ordered In0.25Al0.75Sb (space group Pmm2), neutral interstitial lithium atom, 32 atoms per supercell, pure elements as reference by LAK (remark: doubtful: it includes the strain energy of another functional's geometry) => formation energy 0.62 eV
Al3As2Sb (space group Cm), neutral arsenic vacancy, 30 atoms per supercell, pure elements as reference by PBE => formation energy 3.89 eV
ordered Ga0.5In0.5N (space group P3m1), neutral nitrogen vacancy (next to 3 Ga and 1 In), 36 atoms per supercell, pure elements as reference by PBEsol => formation energy 2.57 eV
HfZr2Ti2N5 (space group Cm), neutral titanium on the zirconium site (site 2 of 2), 30 atoms per supercell, pure elements as reference by PET-MAD-S 1.6 (machine-learned potential) => formation energy 0.03 eV
Pb2HfTiO6 (space group Pmm2), neutral Hf-on-Ti antisite, 40-atom cell, from the pure elements by SevenNet-0 (machine-learned potential) => formation energy -1.19 eV
Au2SnS3 (space group Cc), neutral S-on-Au antisite (site 1 of 2), 36-atom cell, from the pure elements by r2SCAN => formation energy 1.54 eV
BaAl2 (space group Fd-3m), neutral Ba vacancy, 24-atom cell, Al-rich by PBEsol => formation energy 1.41 eV
B3P2As (space group I-4m2), neutral boron vacancy (next to 2 As and 2 P), 30 atoms per supercell, pure elements as reference by PBEsol => formation energy 3.04 eV
Hg3Zn2CdS3Se3 (space group P31m), neutral S vacancy (next to 1 Cd and 3 Hg), 36-atom cell, from the pure elements by RPBE (remark: doubtful: it includes the strain energy of another functional's geometry) => formation energy 1.81 eV
Sb2STe2 (space group P3m1), neutral antimony vacancy (site 5 of 6), 45 atoms per supercell, pure elements as reference by PET-OMat-S+D3(BJ) (machine-learned potential) => formation energy 1.36 eV
PbSi5C6 (space group Pm), neutral C vacancy (site 1 of 6), 24-atom cell, from the pure elements by r2SCAN => formation energy 2.14 eV
TaTiSi2 (space group Cmmm), neutral Si vacancy, 32-atom cell, from the pure elements by SevenNet-l3i5 (machine-learned potential) (remark: doubtful: it relaxed to a cell whose proportions differ from the given one's by over 8%) => formation energy 0.49 eV
TiSn2Se6 (space group R-3), neutral tin vacancy, 36 atoms per supercell, pure elements as reference by PET-OMat-S (machine-learned potential) (remark: doubtful: it includes the strain energy of another functional's geometry) => formation energy 3.03 eV
Mg2Zn4Se3Te3 (space group P3m1), neutral magnesium vacancy (next to 3 Se and 1 Te), 36 atoms per supercell, pure elements as reference by SevenNet-l3i5 (machine-learned potential) => formation energy 3.71 eV
TaNbO5 (space group C2/m), neutral niobium on the tantalum site, 28 atoms per supercell, pure elements as reference by revPBE (remark: doubtful: it includes the strain energy of another functional's geometry) => formation energy 0.48 eV
ordered AlP0.25As0.75 (space group Amm2), neutral aluminum vacancy (next to 3 As and 1 P), 32 atoms per supercell, pure elements as reference by PBEsol => formation energy 4.22 eV
Zn2Hg2S3Se (space group Pmm2), neutral S-on-Se antisite, 32-atom cell, from the pure elements by LDA (remark: doubtful: it includes the strain energy of another functional's geometry) => formation energy -0.15 eV
TiMn2B6 (space group R-3m), neutral manganese vacancy, 36 atoms per supercell, pure elements as reference by PBE => formation energy 1.26 eV
ThCu2Si2 (space group I4/mmm), neutral copper on the silicon site, 25 atoms per supercell, pure elements as reference by r2SCAN+D3(BJ) => formation energy 0.82 eV
Sn2Pb3Se4Te (space group I4mm), neutral tellurium on the lead site (next to 2 Se and 4 Te), 30 atoms per supercell, pure elements as reference by rev-vdW-DF2 (remark: doubtful: it includes the strain energy of another functional's geometry) => formation energy 1.57 eV
ordered W0.5Mo0.5S2 (space group P-6m2), neutral tungsten vacancy, +2% biaxial (0001) strain, 24-atom supercell, elemental reference states by SevenNet-0+D3(BJ) (machine-learned potential) => formation energy 4.42 eV
PbI2 (space group P63mc), neutral lead vacancy (site 1 of 2), Pb-rich environment, 36 atoms per supercell by vdW-DF-cx (remark: doubtful: it includes the strain energy of another functional's geometry) => formation energy 3.40 eV
Zn2SnSiO6 (space group R3), neutral tin vacancy, 40 atoms per supercell, pure elements as reference by PET-OMat-S (machine-learned potential) => formation energy 8.26 eV
SrSi2 (space group P4132), neutral interstitial boron atom, Sr-rich environment, 24 atoms per supercell by PET-OMAD-S (machine-learned potential) => formation energy 2.08 eV
CuPt-ordered InGaP2 (space group R3m), neutral Ga-on-In antisite, 28-atom cell, from the pure elements by MS2 (remark: doubtful: it includes the strain energy of another functional's geometry) => formation energy -0.60 eV
CaMg4Hf (space group P-6m2), neutral Mg vacancy (site 2 of 3), 36-atom cell, from the pure elements by PET-OMat-S (machine-learned potential) => formation energy 0.69 eV
ordered Zr0.25Ti0.75O2 (space group Cmmm), neutral zirconium on the titanium site (site 1 of 2), 48 atoms per supercell, pure elements as reference by PBE (remark: doubtful: it includes the strain energy of another functional's geometry) => formation energy -0.33 eV
Mg4SnSi3N8 (space group P-4), neutral H interstitial, 32-atom cell, from the pure elements by PBEsol => formation energy 2.38 eV
Zn3SSe2 (space group P3m1), neutral sulfur vacancy, 24 atoms per supercell, pure elements as reference by revPBE+D3(BJ) (remark: doubtful: it includes the strain energy of another functional's geometry) => formation energy 4.24 eV
InGaSSe, neutral selenium vacancy in a sheet, 36 atoms per supercell, pure elements as reference by vdW-DF-C09 (remark: doubtful: it includes the strain energy of another functional's geometry) => formation energy 2.81 eV
TiSnTaS6 (space group P3m1), neutral S vacancy (site 3 of 6), 36-atom cell, from the pure elements by PBEsol (remark: doubtful: it includes the strain energy of another functional's geometry) => formation energy 3.23 eV
InAlSb2 (space group R3m), neutral Al vacancy, 28-atom cell, from the pure elements by PBE (remark: doubtful: it includes the strain energy of another functional's geometry) => formation energy 2.20 eV